First-principles data

* BAs (F-43m) with Ge replacing 1.56% of the As atoms (5.7×10²⁰ cm⁻³), periodic dopant array, charge state q = 0, cell fixed to the undoped r2SCAN lattice, local symmetry -43m: r2SCAN (remark: not checked against measurements) average Ge nearest-neighbor distance 2.075 Å, off-site displacement of the germanium atom 0.00 Å, average first-shell distance around the replaced atom in the undoped lattice 2.072 Å
* GaP (space group F-43m) doped with Ge to 1.5×10²¹ cm⁻³ (6.25% substitution of Ga), periodic dopant array, charge state q = 0, cell fixed to the undoped r2SCAN lattice, local symmetry -43m: r2SCAN (remark: not checked against measurements) average Ge nearest-neighbor distance 2.392 Å, off-site displacement of the germanium atom 0.00 Å, average first-shell distance around the replaced atom in the undoped lattice 2.361 Å